First-principles data

Compound  Symmetry  Method  Result
rhombohedral ZnNiF6  No. 148  r²SCANh  r²SCANh bandgap E_g 3.11 eV; E_g,dir − E_g (r2SCANh) 0.00 eV
monoclinic La24V7BO48  No. 6  r²SCANh  r²SCANh bandgap E_g 2.07 eV
monoclinic RhVO4  No. 4  r²SCANh  r²SCANh bandgap E_g 1.15 eV; E_g,dir − E_g (r2SCANh) 0.12 eV
triclinic Ba4Fe3Cr(SO4)8  No. 2  r²SCANh  r²SCANh bandgap E_g 2.58 eV